GW (G₀W₀@PBEsol) run on half-Heusler TiPtGe [F-43m], +0.8% biaxial strain in the (001) plane finished: theoretical smallest direct gap = 2.153 eV
PW91 run on S2 Sn1 Sr1 [Pmm2] finished: volume per atom = 26.8 A^3/atom